r2SCAN meta-GGA gives Pt2Y3Zn (P4/mmm) (at the lattice parameters of Y3Co2Zn) (remark: without LO-TO splitting) a highest Γ-point phonon frequency of 192 cm⁻¹.